DFT results

Formula; Case; Functional; Remark; Energy of the transition state less that on the clean surface, both relative to the gas [eV]
dissociative step Si2Cl6* → 2 SiCl3* on the Si-terminated CoSi2(111) slab precovered to 16.1 Si nm⁻²; supercell area of 1.12 nm²; r2SCAN+rVV10//rev-vdW-DF2; "the same calculation in rev-vdW-DF2 missed its lab check on clean surfaces' barriers; a lower path, on which other bonds change too, may exist; only an estimate, as no saddle converged; the clean surface's value is doubtful"; -0.20
the reaction HCOOH* → CHOH* + O* on Mo(110) precovered with 1.1 PhMe per nm²; 1.75 nm² cell; RPBE//rev-vdW-DF2; the clean surface's cell may differ in width; 0.20
dissociation of adsorbed WOCl4 into adsorbed WOCl3 and Cl on I-covered, Si-terminated tetragonal WSi2(112) (5.6 I nm⁻²); supercell area of 1.24 nm²; r2SCAN+rVV10//rev-vdW-DF2; "the same calculation in rev-vdW-DF2 missed its lab check on clean surfaces' barriers; the layer has a lower arrangement that the search missed; the barrier may be too high, as the path starts above the reactants' lowest state; the saddle has no imaginary mode on a rigid slab; the surface itself rearranges; the layer rearranges into a higher form than its reference, and a lower one may exist; may include a further rebuilding of the surface; it binds differently on the clean surface; the clean surface's value is doubtful"; 2.02
splitting of surface-bound CH3CH(CH3)OH into surface-bound CH3CH(CH3)O and H on the iridium (111) surface already carrying 1.9 cyclopentadienyl ligands per square nanometer; supercell area of 1.61 nm²; rev-vdW-DF2; "this method missed its lab check on clean surfaces' barriers; the layer has a lower arrangement that the search missed; it binds differently on the clean surface; the clean surface's cell may differ in width"; 0.06
reaction AlH3(N(CH3)3)* → AlH3* + N(CH3)3* on Al/Ir-terminated IrAl(110) precovered with 6.8 Cl per nm²; supercell area of 1.02 nm²; optB88-vdW//rev-vdW-DF2; the same calculation in rev-vdW-DF2 missed its lab check on clean surfaces' barriers; 0.28
the reaction Co(acac)2* → Co(CH3C(O)CHC(CH2)O)(acac)* + H* on Co/Si-terminated CoSi(100) precovered with 1.9 acac per nm²; 1.56 nm² cell, acac: acetylacetonate; rev-vdW-DF2; "this method missed its lab check on clean surfaces' barriers; it binds differently on the clean surface"; 2.48
reaction H2* → 2 H* on Ni/Si-terminated NiSi(111) precovered with 1.9 (EtCp) per nm²; supercell area of 1.54 nm²; rev-vdW-DF2; "this method missed its lab check on clean surfaces' barriers; the clean surface's cell may differ in width; it binds differently on the clean surface"; 0.08
transfer of one hydrogen atom from HCOOH* to the surface, leaving COOH*, on Rh(111) initially covered with 1.9 EtCp groups/nm²; supercell area of 1.57 nm²; RPBE//rev-vdW-DF2; "the clean surface's cell may differ in width; the clean surface's value is doubtful"; 0.28
Ni(CH2CHCH2)2* → Ni(CH2CHCH2)(CH2CHCH)* + H* step on Si-terminated NiSi2(111) at a CH2CHCH2 precoverage of 5.2 nm⁻²; supercell area of 1.15 nm²; RPBE//rev-vdW-DF2; "the layer has a lower arrangement that the search missed; the layer rearranges into a higher form than its reference, and a lower one may exist; the search may have missed a lower arrangement of the layer; it binds differently on the clean surface"; 3.51
SiH2Cl2* → SiH2Cl* + Cl* on I-precovered, Si-terminated TaSi2(10-12) (6.5 I/nm²); supercell area of 1.53 nm²; rev-vdW-DF2; "this method missed its lab check on clean surfaces' barriers; the layer rearranges into a higher form than its reference, and a lower one may exist; the search may have missed a lower arrangement of the layer; it binds differently on the clean surface"; 2.24
reaction CH2C(CH2)NC* → CH2CCH2* + CN* on Ni-terminated δ-Ni2Si(100) (axes b < a < c) precovered with 8.6 SiCl per nm²; supercell area of 1.05 nm²; r2SCAN+rVV10//rev-vdW-DF2; "the same calculation in rev-vdW-DF2 missed its lab check on clean surfaces' barriers; the layer has a lower arrangement that the search missed; the layer rearranges into a higher form than its reference, and a lower one may exist; it binds differently on the clean surface"; 3.73
cleavage of Si2Cl6* to 2 SiCl3* on Si-terminated tetragonal MoSi2(112) at 12.1 nm⁻² F precoverage; supercell area of 1.24 nm²; RPBE//rev-vdW-DF2; "the surface itself rearranges; may include a further rebuilding of the surface; the clean surface's value is doubtful; only an estimate, as no saddle converged; it binds differently on the clean surface"; 1.54
reaction Ti(N(CH3)2)2Cl2* → Ti(N(CH3)2)2Cl* + Cl* on Al-terminated γ-TiAl(110) precovered with 5.8 C2H5 per nm²; supercell area of 1.37 nm²; optB88-vdW//rev-vdW-DF2; "the same calculation in rev-vdW-DF2 missed its lab check on clean surfaces' barriers; the barrier may be too high, as the path starts above the reactants' lowest state; the surface itself rearranges; the program warned about an electronic state; the layer rearranges into a higher form than its reference, and a lower one may exist; may include a further rebuilding of the surface; it binds differently on the clean surface"; 2.29
reaction Al(CH3)2Cl* → Al(CH3)2* + Cl* on Al-terminated θ-CuAl2(001) precovered with 1.1 iPr-amd per nm²; 1.83 nm² cell, iPr-amd: N,N'-diisopropylacetamidinate; RPBE//rev-vdW-DF2; the clean surface's cell may differ in width; 0.30
reaction Ru(PhEt)(chd)* → Ru(cyclo[CH2CHCHCHCHCH])(PhEt)* + H* on Ru(10-15) precovered with 5.9 NH per nm²; 1.69 nm² cell, PhEt: ethylbenzene, chd: 1,3-cyclohexadiene; r2SCAN+rVV10//rev-vdW-DF2; "the same calculation in rev-vdW-DF2 missed its lab check on clean surfaces' barriers; the barrier may be far too high, as the path may not begin at the reactant's lowest pose; the layer rearranges into a higher form than its reference, and a lower one may exist; the search may have missed a lower arrangement of the layer; the barrier may be too low, as DFT didn't follow the whole path; the clean surface was searched harder than the layer"; 3.11
SiHCl3* → SiHCl2* + Cl* on Ru/Si-terminated RuSi(110) (CsCl-type) with 7.2 Cl per nm² already adsorbed; supercell area of 0.97 nm²; rev-vdW-DF2; "this method missed its lab check on clean surfaces' barriers; the surface itself rearranges; the layer rearranges into a higher form than its reference, and a lower one may exist; DFT didn't follow the whole path; it binds differently on the clean surface; the clean surface's value is doubtful"; 0.99